Computed values

Formula & Case & Functional & Remark & Result \\
\hline
reaction C$_2$HF$_5$(g) + e⁻ → CF$_3$(g) + CHF$_2$⁻(g) & parent molecule: pentafluoroethane & r²SCAN-D4//ωB97X-D3(BJ) & not checked against measurements & reaction threshold energy from thermochemistry at 0 K 3.25 eV \\
monoclinic (P21/c) ZrO2 with Ge on 6.25% of the cation sites & stress-free, one quasi-random Zr30Ge2O64 cell & r²SCAN+rVV10 & not checked against measurements & energy relative to the polar orthorhombic Pca2_1 phase -28.2 meV per formula unit \\
c-In$_2$O$_3$ & Fe$_{In}$ defect, ground-state configuration in each charge state & DD-r²SCAN & not checked against measurements & relaxation volume in charge state 0 -6.6 Å^3 \\
the gas-phase dissociative ionization e⁻ + SiEt2 → SiEt + C2H5⁺ + 2 e⁻ & - & r²SCAN-D4//ωB97X-D3(BJ) & not checked against measurements & reaction threshold energy from thermochemistry at 0 K 10.99 eV \\
reaction Ir(MeCp)(cod)* + O* → Ir(cyclo[CCH2CH2CHCHCH2CH2CH])(MeCp)* + OH* on Ir(111) & cod: 1,5-cyclooctadiene & optB88-vdW//rev-vdW-DF2 & the same calculation in rev-vdW-DF2 missed its lab check; a lower path, on which other bonds change too, may exist & reaction barrier referenced to the separately adsorbed reactants 1.07 eV \\
Li/In co-substituted wurtzite ZnO with cation-site fractions of 8.33% Li and 8.33% In & σ = 0, Zn$_{40}$Li$_4$In$_4$O$_{48}$ SQS (one configuration), lowest path found for P reversal of 48 f.u., no constraint on the path & HSE06 on r²SCAN+rVV10 geometries & - & theoretical bandgap (at the transition state) 2.21 eV \\
gas-phase reaction Mo(NEtMe)6 → Mo(NEtMe)5 + NEtMe & - & a collision-limit estimate on PBE0-D3(BJ) & not checked against measurements; the functionals disagree widely & upper limit of log10 k∞ (k∞ in s⁻¹) at 200 °C 9.9; upper limit of log10 k∞ (k∞ in s⁻¹) at 300 °C 12.0 \\
threefold-coordinated As with a dangling bond, bonded to one As, one Ga and one In, near the interface of Al$_2$O$_3$ on the As-terminated In$_{0.5}$Ga$_{0.5}$As(001) surface & 1.4 Å into the In0.5Ga0.5As from interface 2, the lower As-terminated (001) face of In0.5Ga0.5As against Al2O3, total charge -1, reaction: As-H + H in a bond of the channel → bare As + H2 & r²SCAN + transition-state theory with a kT/h prefactor & one path at one site in one model; the bonds that change differ from those named; not checked against measurements & log10 k$_f$ (k$_f$ in s⁻¹, ZPE-corrected) at 125 °C -0.9; log10 k$_f$ (k$_f$ in s⁻¹, ZPE-corrected) at 400 °C 5.0; common logarithm of the zero-point-corrected back-reaction rate in s⁻¹ at 125 °C -1.4; common logarithm of the zero-point-corrected back-reaction rate in s⁻¹ at 400 °C 4.7 \\
a-InGaZnO$_4$ with interstitial H & - & HSE06 (relaxed in HSE06) & a learned potential made the glass; not checked against measurements; leaves out levels buried in the valence band; some of its traps are shallow in r2SCAN, and may ionise in a larger cell & standard deviation over sites of the filled Kohn-Sham defect level (charge -1, as a hydroxyl beside two trapped electrons) 0.41 eV \\
unsupported 6-cation-layer ZrO$_2$ (110) slab cleaved from the tetragonal P42/nmc phase & indexing cell 3.6 × 3.6 × 5.2 Å, surface cell 2×1, adsorbates: none, symmetry: constrained & r²SCAN on r²SCAN+rVV10 geometries & not checked against measurements & energy of the parent bulk crystal relative to the bulk monoclinic (P21/c) phase 79.8 meV per cation \\
dipolar dissociation (DD) channel e⁻ + AlH(NH$_3$) → H⁻ + [Al(NH$_3$)]⁺ + e⁻ (gas phase) & - & PBE0-D3(BJ)//ωB97X-D3(BJ) & not checked against measurements & reaction threshold energy from thermochemistry at 0 K 7.37 eV \\
Si$_{27}$C$_{18}$O$_{45}$H$_{54}$ model of porous organosilicate glass (SiCOH) with two methyls for every three silicon atoms & reaction Si-CH3 + H2 → Si-H + CH4 of one molecule with one Si-CH3 bond, averaged over 3 representative bonds & rev-vdW-DF2 on r²SCAN+rVV10 geometries & the same calculation in r2SCAN+rVV10 missed its lab check on reaction energies; the glass is a bond-switching model & E(reacted glass) + E(gas-phase by-product) − E(pristine glass) − E(gas-phase reactant) 0.00 eV \\
CH$_3$C(CH)NCCHN(ads) → CH$_3$C(CH)NC(ads) + HCN(ads) on mixed-terminated (Co/Si) CoSi(100) & - & optB88-vdW//rev-vdW-DF2 & the same calculation in rev-vdW-DF2 missed its lab check & activation energy from the adsorbed reactant 1.20 eV \\
the gas-phase reaction BH2N(CH3)2 → BN(CH3)2 + H2 & - & optB88-vdW//PBE0-D3(BJ) & the same calculation in ωB97M-V missed its lab check on main-group barriers & activation enthalpy ΔH‡ at 298 K, one step 359.7 kJ/mol \\
Co2/Rh(111) & most stable configuration found, no reaction with the surface & r²SCAN+rVV10 & this method missed its lab check; the slab's magnetism may be an artefact; the reference is hcp Co, though this method puts fcc lower & energy per atom relative to the bulk metal 0.94 eV \\
monoclinic CoGe & r2SCAN-optimized geometry with lattice parameters b < c < a & r²SCAN+SOC + Boltzmann transport with a constant mean free path & not checked against measurements & relative resistivity change in a transverse magnetic field (orbital effect, averaged over three axes, B times mean free path of 100 T nm) 0.60 %; relative resistivity change in a transverse magnetic field (orbital effect, averaged over three axes, B times mean free path of 1000 T nm) 20 %; ordinary (orbital) longitudinal magnetoresistance averaged over three axes at a field–mean-free-path product of 100 T nm 0.32 %; ordinary (orbital) longitudinal magnetoresistance averaged over three axes at a field–mean-free-path product of 1000 T nm 11 % \\